Within HSE, Li<sub>2</sub>Cu<sub>4</sub>S<sub>3</sub> (C2/m) is found to have a calculated band gap of 0.95 eV.